Simulation summary

Q: What does r2SCAN on HSE06 geometries give for a Mn_Ga-Zn_Ga pair in gallium(III) nitride (charge +1, spin 1, about Cs symmetry, nucleus: Ga with 4 N at 1.93 to 2.03 Å, 3.2 Å from the atom with the most spin)?
A: The ⁶⁹Ga quadrupole coupling constant is 25.1 MHz and the net unpaired spin inside the atomic Voronoi polyhedron is 0.007 electrons.